K2CeBiS4 in #10 / r2SCAN+rVV10 / computed energy band gap 0.64 eV